crystal & symmetry & case & method & specific surface energy [J/m^2] \\
\hline
rhombohedral ordered AlP0.4As0.6 & No. 160 & (11-20) face, 4.0 Å thick & r2SCAN meta-GGA & 0.72 \\